When an O-for-Te substitution (OTe) in zinc telluride (neutral, O relaxed off-center) is calculated with HSE, the distance r(O–Zn) to the 3 nearest Zn atoms adjacent to O or to its site before relaxation is 1.96 Å, the O–Zn stretching force constant for the 3 nearest Zn atoms among the neighbors of O and of its initial site is 6.2 eV/Å², the interatomic distance between O and the 4th nearest of the zinc atoms neighboring it or its starting position is 3.79 Å and the O–Zn stretching force constant for the 4th nearest Zn among the neighbors of O and of its initial site is -0.4 eV/Å².